DFT results

Task: estimate the r²SCAN result for the (11-20) face of InAl2As3 in P3m1 (4.1 Å thick film).
Answer: average distance from each atom to its closest neighbor 2.427 Å, vertical distance between the film's topmost and bottommost nuclei 2.841 Å and min. internuclear distance 2.385 Å